Relaxed structures from a DFT study of Cl2 adsorbed on θ-TaN(0001), with a full layer of NH in the places of the next N

They can include metastable forms and reference structures, such as a clean host or a free molecule. Learned potentials proposed many of the starting structures, and made any amorphous part.

A slab (Cl2H12N48Ta48), relaxed in r2SCAN+rVV10 with the first 36 atoms held:
110
Lattice="10.1499 0 0 -5.0749 8.79 0 0 0 28" pbc="T T F"
Ta 0 0 5
Ta 5.075 0 5
Ta 2.537 1.465 5
Ta 7.612 1.465 5
Ta 0 2.93 5
Ta 5.075 2.93 5
Ta -2.537 4.395 5
Ta 2.537 4.395 5
Ta 0 5.86 5
Ta 5.075 5.86 5
Ta -2.537 7.325 5
Ta 2.537 7.325 5
N 3.383 0 6.44
N 8.458 0 6.44
N 0.846 1.465 6.44
N 5.921 1.465 6.44
N -1.692 2.93 6.44
N 3.383 2.93 6.44
N 0.846 4.395 6.44
N 5.921 4.395 6.44
N -1.692 5.86 6.44
N 3.383 5.86 6.44
N -4.229 7.325 6.44
N 0.846 7.325 6.44
Ta 0 0 7.88
Ta 5.075 0 7.88
Ta 2.537 1.465 7.88
Ta 7.612 1.465 7.88
Ta 0 2.93 7.88
Ta 5.075 2.93 7.88
Ta -2.537 4.395 7.88
Ta 2.537 4.395 7.88
Ta 0 5.86 7.88
Ta 5.075 5.86 7.88
Ta -2.537 7.325 7.88
Ta 2.537 7.325 7.88
N 8.458 -0.001 9.313
N 0.845 1.464 9.312
N 5.92 1.464 9.313
N 3.383 2.929 9.312
N 8.457 2.929 9.313
N 0.845 4.395 9.312
N 5.92 4.395 9.313
N -1.692 5.859 9.313
N 3.383 5.86 9.313
N -4.229 7.324 9.313
N 0.846 7.324 9.313
N -1.692 8.789 9.313
Ta 2.537 1.463 10.768
Ta 7.611 1.464 10.771
Ta -0.002 2.929 10.768
Ta 5.074 2.929 10.77
Ta 2.537 4.394 10.768
Ta 7.611 4.394 10.771
Ta -0.001 5.859 10.77
Ta 5.075 5.859 10.771
Ta -2.538 7.323 10.771
Ta 2.537 7.324 10.771
Ta -0.001 8.788 10.771
Ta 5.074 8.789 10.77
N 8.459 0 12.176
N 0.845 1.464 12.169
N 5.919 1.464 12.176
N 3.382 2.929 12.17
N 8.456 2.929 12.174
N 0.846 4.393 12.17
N 5.919 4.394 12.176
N -1.691 5.858 12.176
N 3.383 5.86 12.175
N -4.229 7.325 12.176
N 0.845 7.323 12.176
N -1.691 8.788 12.174
Ta 0 0 13.642
Ta 2.538 1.461 13.632
Ta 7.61 1.464 13.64
Ta -0.003 2.928 13.632
Ta 5.072 2.928 13.641
Ta 2.538 4.395 13.632
Ta 7.61 4.393 13.64
Ta 0 5.857 13.641
Ta 5.074 5.859 13.64
Ta -2.538 7.323 13.64
Ta 2.536 7.324 13.64
Ta -0.001 8.787 13.64
N 3.382 0.003 14.867
N 8.459 0.001 14.87
N 0.85 1.472 14.857
N 5.921 1.465 14.87
N -1.689 2.931 14.867
N 3.377 2.93 14.857
N 0.849 4.39 14.857
N 5.921 4.396 14.87
N -1.692 5.86 14.87
N 3.382 5.859 14.867
N -4.229 7.326 14.87
N 0.846 7.325 14.87
H 3.367 0.038 15.879
H 8.472 0.008 15.882
H 0.871 1.509 15.874
H 5.915 1.477 15.882
H -1.65 2.935 15.879
H 3.335 2.934 15.873
H 0.873 4.355 15.873
H 5.914 4.393 15.882
H 3.368 5.833 15.879
H -1.678 5.861 15.882
H -4.229 7.341 15.882
H 0.847 7.318 15.882
Cl 1.675 2.906 17.66
Cl 1.677 2.958 19.881

A slab (Cl2H12N48Ta48), relaxed in r2SCAN+rVV10 with the first 36 atoms held:
110
Lattice="10.1499 0 0 -5.0749 8.79 0 0 0 28" pbc="T T F"
Ta 0 0 5
Ta 5.075 0 5
Ta 2.537 1.465 5
Ta 7.612 1.465 5
Ta 0 2.93 5
Ta 5.075 2.93 5
Ta -2.537 4.395 5
Ta 2.537 4.395 5
Ta 0 5.86 5
Ta 5.075 5.86 5
Ta -2.537 7.325 5
Ta 2.537 7.325 5
N 3.383 0 6.44
N 8.458 0 6.44
N 0.846 1.465 6.44
N 5.921 1.465 6.44
N -1.692 2.93 6.44
N 3.383 2.93 6.44
N 0.846 4.395 6.44
N 5.921 4.395 6.44
N -1.692 5.86 6.44
N 3.383 5.86 6.44
N -4.229 7.325 6.44
N 0.846 7.325 6.44
Ta 0 0 7.88
Ta 5.075 0 7.88
Ta 2.537 1.465 7.88
Ta 7.612 1.465 7.88
Ta 0 2.93 7.88
Ta 5.075 2.93 7.88
Ta -2.537 4.395 7.88
Ta 2.537 4.395 7.88
Ta 0 5.86 7.88
Ta 5.075 5.86 7.88
Ta -2.537 7.325 7.88
Ta 2.537 7.325 7.88
N 3.384 0 9.312
N 0.845 1.464 9.312
N 5.92 1.464 9.312
N -1.691 2.928 9.312
N 3.382 2.932 9.314
N 0.846 4.394 9.316
N 5.921 4.395 9.312
N -1.689 5.859 9.314
N 3.383 5.859 9.315
N -4.229 7.324 9.312
N 0.846 7.324 9.315
N 3.381 8.787 9.314
Ta 2.537 1.467 10.765
Ta 7.612 1.462 10.765
Ta 0 2.929 10.771
Ta 5.074 2.931 10.765
Ta -2.535 4.395 10.765
Ta 2.536 4.396 10.774
Ta 0.002 5.859 10.774
Ta 5.075 5.859 10.771
Ta -2.535 7.324 10.765
Ta 2.536 7.322 10.774
Ta 0 8.789 10.771
Ta 5.073 8.787 10.765
N 3.385 0.003 12.167
N 0.842 1.462 12.167
N 5.917 1.464 12.166
N 3.381 2.932 12.167
N 8.458 2.925 12.167
N 0.841 4.386 12.181
N 5.924 4.397 12.167
N -1.688 5.859 12.167
N 3.393 5.858 12.182
N -4.227 7.321 12.166
N 0.841 7.332 12.182
N 3.381 8.785 12.166
Ta 7.609 1.447 13.631
Ta 2.535 1.48 13.632
Ta 5.064 2.938 13.63
Ta -2.522 4.4 13.632
Ta 2.529 4.404 13.649
Ta 0.014 5.856 13.649
Ta -2.524 7.318 13.63
Ta 2.531 7.312 13.649
Ta 5.061 8.778 13.631
Ta 5.068 0.013 13.666
Ta -0.009 2.914 13.663
Ta 5.091 5.86 13.666
N 3.353 0.003 14.84
N 0.855 1.432 14.841
N 5.931 1.495 14.838
N 8.427 2.92 14.841
N 5.94 4.369 14.84
N -4.207 7.349 14.838
N 3.385 2.93 14.854
N 0.843 4.389 14.874
N -1.691 5.861 14.854
N 3.387 5.856 14.874
N 0.842 7.325 14.874
N 3.381 8.786 14.855
H 8.505 0.08 15.868
H 0.965 1.226 15.858
H 6.044 1.705 15.86
H 3.441 2.848 15.866
H 8.193 2.914 15.858
H 6.054 4.162 15.859
H 0.815 4.339 15.886
H -1.789 5.868 15.866
H 3.451 5.854 15.886
H 0.808 7.379 15.886
H -4.08 7.553 15.86
H -1.956 8.788 15.859
Cl 6.73 2.905 17.421
Cl -3.392 8.739 17.421

A slab (Cl2H12N48Ta48), relaxed in r2SCAN+rVV10 with the first 36 atoms held:
110
Lattice="10.1499 0 0 -5.0749 8.79 0 0 0 28" pbc="T T F"
Ta 0 0 5
Ta 5.075 0 5
Ta 2.537 1.465 5
Ta 7.612 1.465 5
Ta 0 2.93 5
Ta 5.075 2.93 5
Ta -2.537 4.395 5
Ta 2.537 4.395 5
Ta 0 5.86 5
Ta 5.075 5.86 5
Ta -2.537 7.325 5
Ta 2.537 7.325 5
N 3.383 0 6.44
N 8.458 0 6.44
N 0.846 1.465 6.44
N 5.921 1.465 6.44
N -1.692 2.93 6.44
N 3.383 2.93 6.44
N 0.846 4.395 6.44
N 5.921 4.395 6.44
N -1.692 5.86 6.44
N 3.383 5.86 6.44
N -4.229 7.325 6.44
N 0.846 7.325 6.44
Ta 0 0 7.88
Ta 5.075 0 7.88
Ta 2.537 1.465 7.88
Ta 7.612 1.465 7.88
Ta 0 2.93 7.88
Ta 5.075 2.93 7.88
Ta -2.537 4.395 7.88
Ta 2.537 4.395 7.88
Ta 0 5.86 7.88
Ta 5.075 5.86 7.88
Ta -2.537 7.325 7.88
Ta 2.537 7.325 7.88
N 8.456 0.002 9.314
N 0.846 1.465 9.312
N 5.92 1.464 9.315
N 3.386 2.929 9.314
N 8.457 2.929 9.315
N 0.846 4.394 9.312
N 5.92 4.394 9.315
N -1.694 5.857 9.314
N 3.384 5.86 9.312
N 0.845 7.324 9.312
N 5.92 7.324 9.312
N -1.692 8.789 9.312
Ta 10.148 0.001 10.765
Ta 2.54 1.465 10.765
Ta 7.611 1.466 10.774
Ta -0.001 2.93 10.771
Ta 5.077 2.929 10.774
Ta 2.539 4.394 10.765
Ta 7.611 4.392 10.774
Ta -0.002 5.857 10.765
Ta 5.075 5.859 10.771
Ta -2.539 7.322 10.765
Ta 2.536 7.327 10.766
Ta -0.001 8.789 10.771
N 8.456 0.002 12.167
N 0.848 1.468 12.167
N 5.916 1.456 12.181
N -1.683 2.929 12.182
N 3.387 2.929 12.167
N 0.848 4.391 12.165
N 5.915 4.402 12.182
N -1.694 5.856 12.166
N 3.384 5.863 12.168
N 0.842 7.322 12.167
N 5.916 7.325 12.166
N -1.692 8.786 12.168
Ta 10.138 0.008 13.63
Ta 2.552 1.471 13.632
Ta 7.603 1.474 13.649
Ta 5.088 2.926 13.649
Ta 2.55 4.388 13.63
Ta 7.605 4.383 13.649
Ta -0.014 5.848 13.63
Ta -2.542 7.308 13.631
Ta 2.534 7.34 13.633
Ta 0.016 2.93 13.666
Ta 5.068 5.873 13.666
Ta -0.009 8.774 13.663
N 0.865 1.438 14.839
N 0.868 4.42 14.836
N 3.352 5.864 14.841
N 0.854 7.293 14.842
N -4.22 7.356 14.838
N -1.723 8.781 14.842
N 8.459 0 14.854
N 5.918 1.459 14.874
N -1.689 2.926 14.873
N 3.384 2.931 14.854
N 5.916 4.396 14.874
N -1.693 5.857 14.855
H 0.978 1.23 15.858
H 5.89 1.41 15.887
H -1.624 2.924 15.885
H 3.286 2.938 15.866
H 5.883 4.449 15.886
H 0.994 4.627 15.86
H -1.642 5.941 15.867
H 3.12 5.856 15.859
H 0.961 7.086 15.858
H -4.109 7.568 15.86
H 3.441 8.71 15.866
H -1.955 8.776 15.858
Cl 1.669 5.795 17.421
Cl -3.433 8.773 17.421

A slab (Cl2H12N48Ta48), relaxed in rev-vdW-DF2 with the first 36 atoms held:
110
Lattice="10.1844 0 0 -5.0922 8.8199 0 0 0 28.0952" pbc="T T F"
Ta 0 0 5.017
Ta 5.092 0 5.017
Ta 2.546 1.47 5.017
Ta 7.638 1.47 5.017
Ta 0 2.94 5.017
Ta 5.092 2.94 5.017
Ta -2.546 4.41 5.017
Ta 2.546 4.41 5.017
Ta 0 5.88 5.017
Ta 5.092 5.88 5.017
Ta -2.546 7.35 5.017
Ta 2.546 7.35 5.017
N 3.394 0 6.462
N 8.487 0 6.462
N 0.849 1.47 6.462
N 5.941 1.47 6.462
N -1.698 2.94 6.462
N 3.395 2.94 6.462
N 0.849 4.41 6.462
N 5.941 4.41 6.462
N -1.698 5.88 6.462
N 3.394 5.88 6.462
N -4.243 7.35 6.462
N 0.849 7.35 6.462
Ta 0 0 7.907
Ta 5.092 0 7.907
Ta 2.546 1.47 7.907
Ta 7.638 1.47 7.907
Ta 0 2.94 7.907
Ta 5.092 2.94 7.907
Ta -2.546 4.41 7.907
Ta 2.546 4.41 7.907
Ta 0 5.88 7.907
Ta 5.092 5.88 7.907
Ta -2.546 7.35 7.907
Ta 2.546 7.35 7.907
N 8.487 0 9.345
N 0.848 1.469 9.344
N 5.941 1.47 9.345
N 3.395 2.94 9.344
N 8.486 2.94 9.345
N 0.848 4.41 9.344
N 5.941 4.41 9.345
N -1.698 5.88 9.345
N 3.395 5.881 9.345
N -4.243 7.35 9.345
N 0.849 7.35 9.345
N -1.697 8.819 9.345
Ta 2.546 1.468 10.804
Ta 7.637 1.469 10.807
Ta -0.002 2.939 10.804
Ta 5.092 2.939 10.806
Ta 2.546 4.41 10.804
Ta 7.637 4.409 10.807
Ta -0.001 5.879 10.806
Ta 5.092 5.88 10.807
Ta -2.546 7.348 10.807
Ta 2.546 7.35 10.807
Ta 0 8.819 10.807
Ta 5.092 8.819 10.806
N 8.488 0.001 12.217
N 0.849 1.47 12.209
N 5.94 1.47 12.216
N 3.394 2.94 12.21
N 8.485 2.94 12.215
N 0.849 4.409 12.21
N 5.94 4.41 12.217
N -1.696 5.879 12.216
N 3.395 5.881 12.215
N 0.849 7.349 12.217
N -4.243 7.351 12.217
N -1.696 8.819 12.215
Ta 0.001 0.001 13.686
Ta 2.546 1.468 13.675
Ta 7.637 1.47 13.685
Ta -0.002 2.939 13.675
Ta 5.09 2.939 13.686
Ta 2.546 4.41 13.675
Ta 7.637 4.409 13.685
Ta 0.001 5.878 13.686
Ta 5.092 5.88 13.685
Ta -2.546 7.349 13.685
Ta 2.546 7.35 13.685
Ta 0 8.819 13.685
N 3.394 0.004 14.918
N 8.488 0.002 14.921
N 0.853 1.478 14.907
N 5.941 1.471 14.921
N -1.694 2.941 14.918
N 3.389 2.941 14.907
N 0.852 4.405 14.907
N 5.941 4.412 14.921
N -1.697 5.881 14.921
N 3.394 5.879 14.917
N -4.242 7.352 14.921
N 0.85 7.351 14.921
H 3.379 0.039 15.939
H 8.501 0.009 15.943
H 0.88 1.525 15.934
H 5.935 1.482 15.943
H -1.656 2.945 15.939
H 3.336 2.945 15.933
H 0.882 4.361 15.933
H 5.935 4.408 15.943
H -1.684 5.881 15.943
H 3.379 5.852 15.939
H 0.85 7.344 15.943
H -4.243 7.366 15.943
Cl 1.685 2.921 17.717
Cl 1.735 2.999 19.979

A slab (Cl2H12N48Ta48), relaxed in vdW-DF2 with the first 36 atoms held:
110
Lattice="10.427 0 0 -5.2135 9.03 0 0 0 28.7644" pbc="T T F"
Ta 0 0 5.137
Ta 5.214 0 5.137
Ta 2.606 1.505 5.137
Ta 7.82 1.505 5.137
Ta 0 3.01 5.137
Ta 5.214 3.01 5.137
Ta -2.606 4.515 5.137
Ta 2.606 4.515 5.137
Ta 0 6.02 5.137
Ta 5.213 6.02 5.137
Ta -2.606 7.525 5.137
Ta 2.606 7.525 5.137
N 3.475 0 6.616
N 8.689 0 6.616
N 0.869 1.505 6.616
N 6.083 1.505 6.616
N -1.738 3.01 6.616
N 3.475 3.01 6.616
N 0.869 4.515 6.616
N 6.083 4.515 6.616
N -1.738 6.02 6.616
N 3.475 6.02 6.616
N -4.345 7.525 6.616
N 0.869 7.525 6.616
Ta 0 0 8.095
Ta 5.214 0 8.095
Ta 2.606 1.505 8.095
Ta 7.82 1.505 8.095
Ta 0 3.01 8.095
Ta 5.214 3.01 8.095
Ta -2.606 4.515 8.095
Ta 2.606 4.515 8.095
Ta 0 6.02 8.095
Ta 5.213 6.02 8.095
Ta -2.606 7.525 8.095
Ta 2.606 7.525 8.095
N 8.689 0.001 9.567
N 0.867 1.505 9.565
N 6.083 1.505 9.568
N 3.477 3.01 9.565
N 8.688 3.01 9.569
N 0.868 4.514 9.566
N 6.083 4.514 9.569
N -1.74 6.018 9.567
N 3.476 6.019 9.565
N 0.868 7.524 9.565
N 6.081 7.524 9.568
N -1.738 9.028 9.565
Ta -0.001 0 11.065
Ta 2.607 1.504 11.055
Ta 7.82 1.506 11.069
Ta -0.002 3.01 11.066
Ta 5.215 3.009 11.067
Ta 2.607 4.514 11.061
Ta 7.819 4.514 11.07
Ta -0.002 6.019 11.061
Ta 5.213 6.019 11.068
Ta -2.608 7.523 11.065
Ta 2.607 7.526 11.058
Ta 0 9.029 11.063
N 8.691 0.004 12.504
N 0.869 1.507 12.494
N 6.081 1.5 12.512
N -1.735 3.01 12.513
N 3.477 3.007 12.493
N 0.871 4.514 12.502
N 6.078 4.515 12.512
N -1.741 6.02 12.505
N 3.475 6.018 12.496
N 0.867 7.523 12.491
N 6.079 7.525 12.51
N -1.737 9.026 12.49
Ta 0.003 0.006 14.019
Ta 2.607 1.499 13.979
Ta 7.824 1.51 14.025
Ta 0.003 3.013 14.031
Ta 5.216 3.009 14.021
Ta 2.614 4.507 14.011
Ta 7.814 4.511 14.024
Ta -0.012 6.023 14.005
Ta 5.204 6.015 14.03
Ta -2.611 7.524 14.018
Ta 2.61 7.532 13.993
Ta 0 9.02 14.029
N 3.473 -0.001 15.215
N 0.875 1.506 15.223
N 3.471 3 15.224
N 0.881 4.532 15.239
N 3.456 6.027 15.227
N 0.886 7.506 15.215
N 3.471 9.022 15.248
N 6.079 1.501 15.26
N -1.738 3.016 15.265
N 6.082 4.514 15.264
N -1.738 6.014 15.252
N -4.346 7.53 15.258
H 3.378 0.148 16.243
H 1.057 1.49 16.245
H 3.371 2.884 16.244
H 0.994 7.376 16.247
H 6.038 1.467 16.279
H -1.703 3.014 16.283
H 6.056 4.517 16.282
H 0.956 4.649 16.26
H -1.68 6.043 16.27
H 3.277 6.055 16.25
H -4.334 7.561 16.277
H 3.449 8.946 16.265
Cl 2.559 1.278 17.924
Cl 1.811 6.322 17.932

A slab (Cl2H12N48Ta48), relaxed in rev-vdW-DF2 with the first 36 atoms held:
110
Lattice="10.1844 0 0 -5.0922 8.8199 0 0 0 28.0952" pbc="T T F"
Ta 0 0 5.017
Ta 5.092 0 5.017
Ta 2.546 1.47 5.017
Ta 7.638 1.47 5.017
Ta 0 2.94 5.017
Ta 5.092 2.94 5.017
Ta -2.546 4.41 5.017
Ta 2.546 4.41 5.017
Ta 0 5.88 5.017
Ta 5.092 5.88 5.017
Ta -2.546 7.35 5.017
Ta 2.546 7.35 5.017
N 3.394 0 6.462
N 8.487 0 6.462
N 0.849 1.47 6.462
N 5.941 1.47 6.462
N -1.698 2.94 6.462
N 3.395 2.94 6.462
N 0.849 4.41 6.462
N 5.941 4.41 6.462
N -1.698 5.88 6.462
N 3.394 5.88 6.462
N -4.243 7.35 6.462
N 0.849 7.35 6.462
Ta 0 0 7.907
Ta 5.092 0 7.907
Ta 2.546 1.47 7.907
Ta 7.638 1.47 7.907
Ta 0 2.94 7.907
Ta 5.092 2.94 7.907
Ta -2.546 4.41 7.907
Ta 2.546 4.41 7.907
Ta 0 5.88 7.907
Ta 5.092 5.88 7.907
Ta -2.546 7.35 7.907
Ta 2.546 7.35 7.907
N 3.396 0 9.344
N 0.848 1.47 9.344
N 5.94 1.469 9.344
N -1.697 2.939 9.344
N 3.393 2.942 9.345
N 0.849 4.41 9.347
N 5.941 4.411 9.344
N -1.695 5.88 9.345
N 3.394 5.88 9.347
N -4.243 7.349 9.344
N 0.849 7.349 9.347
N 3.393 8.817 9.345
Ta 5.093 -0.001 10.807
Ta 2.545 1.472 10.801
Ta 7.638 1.467 10.801
Ta 0 2.94 10.807
Ta 5.091 2.941 10.801
Ta -2.544 4.41 10.801
Ta 2.545 4.412 10.81
Ta 0.002 5.88 10.811
Ta 5.091 5.88 10.807
Ta -2.545 7.349 10.801
Ta 2.545 7.348 10.81
Ta 5.09 8.818 10.801
N 3.397 0.003 12.206
N 0.846 1.469 12.206
N 5.938 1.469 12.206
N -1.696 2.937 12.206
N 3.393 2.942 12.207
N 0.845 4.404 12.222
N 5.943 4.413 12.206
N -1.694 5.88 12.207
N 3.402 5.88 12.222
N -4.242 7.347 12.206
N 0.845 7.356 12.222
N 3.393 8.817 12.207
Ta 5.086 0.009 13.711
Ta 2.544 1.477 13.672
Ta 7.636 1.462 13.672
Ta -0.006 2.929 13.709
Ta 5.088 2.944 13.672
Ta -2.539 4.412 13.672
Ta 2.542 4.415 13.693
Ta 0.007 5.878 13.693
Ta 5.104 5.88 13.711
Ta -2.54 7.348 13.672
Ta 2.543 7.344 13.693
Ta 5.087 8.814 13.672
N 3.37 0.002 14.892
N 0.856 1.446 14.893
N 5.95 1.495 14.892
N 3.395 2.94 14.904
N 8.463 2.935 14.893
N 0.849 4.41 14.926
N 5.956 4.389 14.893
N -1.697 5.88 14.904
N 3.394 5.879 14.926
N 0.849 7.348 14.926
N -4.226 7.371 14.892
N 3.394 8.818 14.905
H 3.145 0.004 15.923
H 8.527 0.068 15.928
H 0.968 1.255 15.923
H 6.058 1.689 15.923
H 3.44 2.87 15.927
H 8.242 2.934 15.923
H 6.069 4.194 15.923
H 0.825 4.368 15.948
H -1.78 5.883 15.927
H 3.444 5.878 15.948
H 0.823 7.393 15.948
H -4.11 7.561 15.923
Cl 6.774 2.934 17.491
Cl -3.385 8.807 17.491

A slab (Cl2H12N48Ta48), relaxed in vdW-DF2 with the first 36 atoms held:
110
Lattice="10.427 0 0 -5.2135 9.03 0 0 0 28.7644" pbc="T T F"
Ta 0 0 5.137
Ta 5.214 0 5.137
Ta 2.606 1.505 5.137
Ta 7.82 1.505 5.137
Ta 0 3.01 5.137
Ta 5.214 3.01 5.137
Ta -2.606 4.515 5.137
Ta 2.606 4.515 5.137
Ta 0 6.02 5.137
Ta 5.213 6.02 5.137
Ta -2.606 7.525 5.137
Ta 2.606 7.525 5.137
N 3.475 0 6.616
N 8.689 0 6.616
N 0.869 1.505 6.616
N 6.083 1.505 6.616
N -1.738 3.01 6.616
N 3.475 3.01 6.616
N 0.869 4.515 6.616
N 6.083 4.515 6.616
N -1.738 6.02 6.616
N 3.475 6.02 6.616
N -4.345 7.525 6.616
N 0.869 7.525 6.616
Ta 0 0 8.095
Ta 5.214 0 8.095
Ta 2.606 1.505 8.095
Ta 7.82 1.505 8.095
Ta 0 3.01 8.095
Ta 5.214 3.01 8.095
Ta -2.606 4.515 8.095
Ta 2.606 4.515 8.095
Ta 0 6.02 8.095
Ta 5.213 6.02 8.095
Ta -2.606 7.525 8.095
Ta 2.606 7.525 8.095
N 3.476 0 9.566
N 0.868 1.505 9.566
N 6.081 1.504 9.566
N -1.738 3.009 9.566
N 3.474 3.012 9.566
N 0.869 4.515 9.569
N 6.082 4.515 9.566
N -1.736 6.02 9.566
N 3.475 6.019 9.569
N -4.345 7.524 9.566
N 0.869 7.524 9.569
N 3.474 9.027 9.566
Ta 5.214 -0.001 11.066
Ta 2.606 1.506 11.06
Ta 7.82 1.503 11.06
Ta 0 3.01 11.066
Ta 5.212 3.011 11.06
Ta -2.605 4.515 11.06
Ta 2.605 4.516 11.07
Ta 0.002 6.019 11.07
Ta 5.213 6.02 11.066
Ta -2.605 7.524 11.06
Ta 2.606 7.523 11.07
Ta 5.212 9.028 11.06
N 3.477 0.002 12.498
N 0.866 1.504 12.497
N 6.079 1.505 12.498
N 3.474 3.013 12.501
N 8.689 3.007 12.497
N 0.866 4.51 12.513
N 6.084 4.517 12.498
N -1.735 6.019 12.501
N 3.481 6.019 12.514
N -4.343 7.522 12.498
N 0.865 7.53 12.514
N 3.474 9.027 12.501
Ta 5.208 0.008 14.039
Ta 2.606 1.513 14.001
Ta 7.819 1.496 14.001
Ta -0.006 3 14.037
Ta 5.207 3.014 14.002
Ta -2.599 4.518 14.001
Ta 2.601 4.521 14.023
Ta 0.008 6.018 14.023
Ta 5.223 6.019 14.039
Ta -2.6 7.521 14.001
Ta 2.602 7.517 14.023
Ta 5.206 9.025 14.001
N 3.454 0.002 15.228
N 8.69 0.001 15.243
N 0.878 1.484 15.228
N 6.092 1.526 15.229
N 3.477 3.007 15.242
N 8.667 3.007 15.228
N 6.095 4.497 15.229
N -1.741 6.02 15.242
N -4.331 7.544 15.229
N 0.867 4.512 15.265
N 3.478 6.019 15.265
N 0.867 7.527 15.265
H 3.285 0.005 16.253
H 8.726 0.065 16.261
H 0.962 1.34 16.253
H 6.172 1.67 16.254
H 3.512 2.945 16.26
H 8.499 3.007 16.253
H 6.183 4.353 16.253
H 0.849 4.48 16.283
H -1.813 6.019 16.26
H 3.516 6.018 16.283
H 0.847 7.559 16.283
H -4.245 7.685 16.254
Cl 1.748 0.013 17.917
Cl 6.964 3.02 17.918
